| crystal | system | theory | remark | result |
|---|---|---|---|---|
| amorphous SiO2 with 4.1 OH per nm² | C atom (in C3H7AlO; bonded to 3 H and C; one of 2 alike) of the adsorbed product of the step O-H* + O-AlMe(OiPr)* → (O)2Al(OiPr)* + CH4 (earlier: AlMe2(OiPr) monomer binds at O-H and loses Me as CH4), coverage 0.69 per nm² | r²SCAN ΔSCF on r²SCAN+rVV10 geometries | not checked against measurements; one small patch, and a learned potential made the glass; the surface is metastable, as it has a lower form; the product may have lower forms | core-level C 1s binding-energy shift (relative to C bonded to 3 H and C in gaseous AlMe2(OiPr)) 0.42 eV; initial-state part of the C 1s shift (relative to C bonded to 3 H and C in gaseous AlMe2(OiPr)) 0.84 eV; final-state (screening) part of the C 1s shift (relative to C bonded to 3 H and C in gaseous AlMe2(OiPr)) -0.42 eV |
| clean Ru(0001) | C atom (in C9H15Pt; bonded to 3 H and Pt; one of 3 alike) of the adsorbed product of the step Pt(MeCp)Me3 → C9H15Pt* + H* (Pt(MeCp)Me3 dissociates at a C-H bond of the ring's methyl), coverage 0.99 per nm² | PBEsol ΔSCF on r²SCAN+rVV10 geometries | not checked against measurements; the product may have lower forms; a charge-transfer final state, so the main line may lie higher | core-level C 1s binding-energy shift (relative to C bonded to 3 H and Pt in gaseous Pt(MeCp)Me3, after adding the adsorbate-free surface's work function) 0.21 eV |
| aminated monoclinic HfO2(001), with 3.8 bridging NH2 and 3.8 bridging OH per nm² | C atom (in C5H7O2; bonded to O and 2 C; one of 2 alike) of reacted acetylacetone (enol) (split into C5H7O2 (on Hf) and H (on N)), coverage 0.95 per nm² | HSE06 ΔSCF on r²SCAN+rVV10 geometries | not checked against measurements; the surface is metastable, as it has a lower form; other products may be lower; less sure, as electrons probably drifted into a level that the hole pulls down | core-level C 1s binding-energy shift (relative to C bonded to O and 2 C in gaseous Hacac, 1.25, 1.43 and 1.50 Å from its heavy neighbours) -0.96 eV |
| O(2×1)/Mo(110) with threefold-hollow adsorption at θ_O = 0.5 | C atom (in C2H6N; bonded to 3 H and N; C-N 1.46 Å) of reacted Ta(NMe2)5 (split into C8H24N4Ta (on Mo and O) and C2H6N (on Mo)), coverage 0.89 per nm² | r²SCAN ΔSCF on r²SCAN+rVV10 geometries | not checked against measurements; other products may be lower | core-level C 1s binding-energy shift (relative to C bonded to 3 H and N in gaseous Ta(NMe2)5, after adding the adsorbate-free surface's work function) -0.22 eV; initial-state part of the C 1s shift (relative to C bonded to 3 H and N in gaseous Ta(NMe2)5, after adding the adsorbate-free surface's work function) 2.18 eV; final-state (screening) part of the C 1s shift (relative to C bonded to 3 H and N in gaseous Ta(NMe2)5, after adding the adsorbate-free surface's work function) -2.40 eV |
| bare β-Si3N4(0001) | C atom (bonded to 2 C and O, and to N of the surface) of intact adsorbed acetylacetone (enol), coverage 0.67 per nm² | PBEsol ΔSCF on r²SCAN+rVV10 geometries | not checked against measurements; the surface is metastable, as it has a lower form; at best metastable, as a reacted form is lower | core-level C 1s binding-energy shift (relative to C bonded to O and 2 C in gaseous Hacac, 1.31, 1.38 and 1.49 Å from its heavy neighbours) 0.96 eV |
| Si(100)-(2×1), with one OH and one H on each dimer, and every OH on the same side of the row | C atom (in C5H9N2, which has no bond to the surface; bonded to 3 H and N; C-N 1.45 Å) of reacted 1,3-dimethylimidazol-2-ylidene (turned into C5H9N2 (with H from the slab, with no bond to the surface)), coverage 0.85 per nm² | r²SCAN ΔSCF on r²SCAN+rVV10 geometries | not checked against measurements; other products may be lower | core-level C 1s binding-energy shift (relative to C bonded to 3 H and N in gaseous IMe) 0.46 eV; initial-state part of the C 1s shift (relative to C bonded to 3 H and N in gaseous IMe) 1.64 eV; final-state (screening) part of the C 1s shift (relative to C bonded to 3 H and N in gaseous IMe) -1.18 eV |
| hydroxylated (0001) surface of α-Al₂O₃ with a bridging OH density of 15.3 nm⁻² | C atom (in C3H7Cl2Si; bonded to 2 H, C and Si) of the adsorbed product of the step O-H* + Si(nPr)Cl3 → O-Si(nPr)Cl2* + HCl, coverage 0.73 per nm² | r²SCAN ΔSCF on r²SCAN+rVV10 geometries | not checked against measurements; the product may have lower forms | core-level C 1s binding-energy shift (relative to C bonded to 2 H, C and Si in gaseous Si(nPr)Cl3) -2.23 eV; initial-state part of the C 1s shift (relative to C bonded to 2 H, C and Si in gaseous Si(nPr)Cl3) -1.39 eV; final-state (screening) part of the C 1s shift (relative to C bonded to 2 H, C and Si in gaseous Si(nPr)Cl3) -0.84 eV |
| clean RuAl(110) | C atom (bonded to 3 H and O) of intact adsorbed MeOH, coverage 1.00 per nm² | r²SCAN ΔSCF on r²SCAN+rVV10 geometries | not checked against measurements | core-level C 1s binding-energy shift (relative to C bonded to 3 H and O in gaseous MeOH, after adding the adsorbate-free surface's work function) -1.16 eV; initial-state part of the C 1s shift (relative to C bonded to 3 H and O in gaseous MeOH, after adding the adsorbate-free surface's work function) 1.30 eV; final-state (screening) part of the C 1s shift (relative to C bonded to 3 H and O in gaseous MeOH, after adding the adsorbate-free surface's work function) -2.46 eV |